Ta<sub>3</sub>Au<sub>2</sub>B<sub>4</sub> [No. 71] by r²SCAN -> mean atomic volume 12.0 Å³ per atom